## cubic inverse perovskite Ca3GeO, Te_{Ge}, 1 out of 8
DFT-PBEsol results
computed highest occupied to lowest unoccupied eigenvalue gap: 0.000 eV

## rhombohedral Ga7P2As4Sb [R3m, no. 160], Pb_{Ga} (site 3 of 7), 1 out of 21
rev-vdW-DF2 results
computed highest occupied to lowest unoccupied eigenvalue gap: 0.000 eV